At the r²SCAN level, NaBeSb (#194) shows an electron density-of-states effective mass of 2.08 m_0, a lightest principal electron mass of 0.43 m_0, an effective electron mass mn* in the direction of largest mass of 0.57 m_0, an energy separation to the next conduction band at the CBM of 0.91 eV, a m*_DOS,h of 1.13 m_0 and a smallest principal effective mass of holes of 0.29 m_0.
According to r²SCAN+rVV10, KMgAs (#129) has a net magnetic moment μ of 0.00 Bohr magnetons per atom.